First-principles data

Formula  Symmetry  Theory  Remark  Magnetic moment [μB per atom]
IrAg  P4/mmm, #123  GGA-PBE  doubtful  0.00